According to LAK on r2SCAN geometries, a Ga atom (bonded to 4 O at 1.82 to 1.87 Å) in amorphous phase of In-Ga-Zn-O with 1:4:1 cation stoichiometry (defect-free quenched configuration #6) (remark: such values missed their lab check; a learned potential made the glass) has a quadrupole coupling C_Q of ⁷¹Ga of 16.2 MHz.